Computed values

r2SCAN+rVV10 run on SrWO4 in P21/c, no. 14, (11-1)-oriented surface finished: specific surface energy = 0.69 J/m²
r2SCAN+rVV10 run on Cu2CdGeTe3S in Cm, no. 8, (001)-oriented surface finished: specific surface energy = 0.46 J/m²